Simulation summary

ordered Cd₀.₅Hg₀.₅S₀.₅Se₀.₅ in P3m1, No. 156, -0.8% (0001) biaxial strain | MACE-MPA-0 (machine-learned potential) | lowest optical phonon frequency at Γ (imaginary shown as negative) 30.56 cm^-1
ordered Mg₀.₂Zn₀.₈Se₀.₈Te₀.₂ in Imm2, No. 44 | r2SCAN | electron effective mass m* 0.14 mₑ
V2Pt3S4Se6 in P3m1, -1.5% biaxial strain in the (0001) plane | r2SCAN+D3(BJ) | cell volume per atom 20.0 Å3/atom
Hf₂ZrMo₃N₆ in P-62m, No. 189 | HSE06 | calculated E_gap 0.00 eV
Sn₃As₂Se₆ in P-3, No. 147 | PBEsol | near-Fermi-level density of states (DOS, window half-width ≈ 0.4 eV) 0.182 states/eV per atom
RuPt₄NiSi₄ in Amm2, No. 38, -0.5% uniaxial strain parallel to [100] | WC | near-Fermi-level density of states (DOS, window half-width ≈ 0.2 eV) 0.476 states/eV per atom
Ga₂Si₂S₇ in C2/m, No. 12 | r2SCAN | bulk modulus B 55 GPa
ZnCd4Se5 in I-4 | PET-OMAD-S (machine-learned potential) | polycrystalline shear modulus in the Voigt-Reuss-Hill approximation 17.36 GPa | modulus of elasticity (Hill average) 47.02 GPa | elastic tensor component C11 72.17 GPa | elastic tensor component C12 41.59 GPa | elastic tensor component C13 46.89 GPa | elastic tensor component C33 67.36 GPa